DFT results

- SiSn (Cm, no. 8), neutral V_Sn (site 2 of 5), 30-site supercell: AM05 density of states within about 0.4 eV of the Fermi level 0.235 states/eV per atom
- AgAsO2 (C2): DFT (PBEsol) formation energy -0.83 eV/atom
- ilmenite-type MgSnO3 (0001) (R-3, no. 148), 4.7 Å slab: DFT (PBEsol) ionization energy 5.63 eV
- SrCd2As2 (0001) (P-3m1, no. 164), 22.0 Å slab: HSEsol electron affinity 3.62 eV